Computed values

InP(100)-(2×2), ending in P dimers with one H each, etch step *PH + HBr(g) → Br (on 2 In) + *PH-H (HBr splitting its H-Br bond), in-plane supercell area: 1.39 nm2 by r²SCAN+rVV10 -> P-H separation at the saddle point (bond formed in the reaction) 1.80 Å, Br-H separation at the saddle point (bond broken in the reaction) 1.64 Å, lower bound on the imaginary-mode wavenumber of the transition state 255 cm^-1